Computed values

1. Zn4Ga4Al3 (P-1): DFT (r2SCAN) C11 110 GPa, C12 41.3 GPa, C13 53.4 GPa, C22 101 GPa, C23 70.3 GPa, C33 123 GPa
2. tantalum cobalt boride (Ta3Co5B2) (#127): DFT (r2SCAN) C11 416 GPa, C12 149 GPa, C13 203 GPa, C33 396 GPa, C44 183 GPa, C66 134 GPa
3. Nb2F13 (P-1): r²SCAN+rVV10 C45 0.9 GPa, C46 -1.9 GPa, C56 -0.7 GPa
4. Cs3Rb2TlBr6 (C2/m): r²SCAN+rVV10 C46 -3.6 GPa
5. silver chromium fluoride (Ag5Cr2F12) (#12): r²SCAN+U C46 3.8 GPa
6. C36H34O2 (#2): r²SCAN+rVV10 C45 0.1 GPa, C46 -2.5 GPa, C56 4.2 GPa
7. HfNI (#166): r²SCAN+rVV10 C11 178 GPa, C12 67.6 GPa, C13 13.3 GPa, C33 53.3 GPa, C44 10.9 GPa, C14 2.6 GPa
8. erbium molybdenum carbide (Er2Mo2C3) (#12): DFT (r2SCAN) C44 109 GPa, C55 114 GPa, C66 121 GPa, C15 28.7 GPa, C25 3.6 GPa, C35 53.1 GPa